Computed values

[HLE17] orthorhombic LuNiGa₂ (space group Cmcm) (remark: doubtful: the average over energy may be far from the value at the Fermi level itself, and can even change the other way): density of states within about 0.2 eV of the Fermi level = 0.360 states/eV per atom
[r²SCAN] monoclinic CoNiGa₂ (space group Pm): density of states within about 0.2 eV of the Fermi level = 0.473 states/eV per atom, mean Fermi velocity = 4.325 10⁵ m/s
[PBEsol] CoIrCuZn (space group F-43m): density of states within about 0.2 eV of the Fermi level = 0.700 states/eV per atom, mean Fermi velocity = 3.199 10⁵ m/s, spin polarisation near the Fermi level = -55.84 %, largest spin moment on one atom = 1.681 μB
[PBEsol] SnGe4Pb (space group P3m1): density of states within about 0.2 eV of the Fermi level = 0.125 states/eV per atom
[SCAN] Be2SnGeBi4 (space group I-4): density of states within about 0.2 eV of the Fermi level = 0.082 states/eV per atom
[r2SCAN+SOC] tetragonal CeSF (space group P4/nmm): density of states within about 0.2 eV of the Fermi level = 1.565 states/eV per atom, largest spin moment on one atom = 0.925 μB, largest orbital moment on one atom, in size = 0.353 μB
[PBEsol+SOC] VRh3 (space group Pm-3m), -1.6% biaxial strain in the (001) plane (remark: doubtful: the average over energy may be far from the value at the Fermi level itself, and can even change the other way): density of states within about 0.2 eV of the Fermi level = 0.609 states/eV per atom
[PBEsol+D3(BJ)] cubic Cu₃AsS₄ (space group P-43m), under uniaxial strain of +3% in the [001] direction: density of states within about 0.2 eV of the Fermi level = 0.334 states/eV per atom
[r²SCAN] Y2RuZnC (space group P4/mmm), +1% biaxial strain in the (100) plane: density of states within about 0.2 eV of the Fermi level = 0.271 states/eV per atom, energy relative to the unstrained cell = 4.010 meV/atom, mean in-plane stress, positive in tension = 3.285 GPa
[BEEF-vdW] tetragonal Zr₈Cr (space group I4/mmm): density of states within about 0.2 eV of the Fermi level = 1.552 states/eV per atom
[PBEsol] cubic La₆Al₂NO (space group Fm-3m), (110)-plane biaxial strain: -2% (remark: doubtful): density of states within about 0.2 eV of the Fermi level = 0.455 states/eV per atom
[HSE06+D3(BJ)] trigonal Zr₂TiSe₃Te₃ (space group P3m1), 1.5 GPa: density of states within about 0.2 eV of the Fermi level = 0.161 states/eV per atom
[r²SCAN] Mo4GaC2P (space group P-6m2): density of states within about 0.2 eV of the Fermi level = 0.561 states/eV per atom
[HSE06] tetragonal LaSi₂ (space group I4₁/amd), in the YSi₂ lattice: density of states within about 0.2 eV of the Fermi level = 0.357 states/eV per atom
[r2SCAN+rVV10] orthorhombic CuO₂F (space group C222₁): density of states within about 0.2 eV of the Fermi level = 0.146 states/eV per atom
[MS0] gamma-MoNi₃, (001)-plane biaxial strain: +0.8%: density of states within about 0.2 eV of the Fermi level = 0.735 states/eV per atom